Simulation summary

gaseous B(OH) was studied in PBE0-D3(BJ), where its central-atom-to-ligand B-O distance equals 1.296 Å, its IAO atomic charge at the B center equals 0.14 e and its QTAIM charge on the central B equals 0.86 e.
the gas-phase ion-pair dissociation e⁻ + InF₃ → InF₂⁺ + F⁻ + e⁻ was studied in PBE0-D3(BJ)//ωB97X-D3(BJ) (remark: not checked against measurements), where its thermodynamic threshold (T = 0 K) equals 10.00 eV.